Computed values

formula, case, method, remark, quadrupole coupling C_Q of ⁷¹Ga [MHz]
InGaZnO4 in a low-density amorphous state at 4.75 g/cm³, "Ga atom (bonded to 4 O at 1.84 to 1.85 Å), quenched, defect-free, sample ID 1", HSE06 on r²SCAN geometries, such values missed their lab check; a learned potential made the glass, -6.4